Computed values

| formula | system | functional | N(E) within ~0.4 eV of EF [states/eV per atom] |
|---|---|---|---|
| B1 scandium monosulfide | B atom occupying a S lattice site, 3.7% B | OFR2 | 0.495 |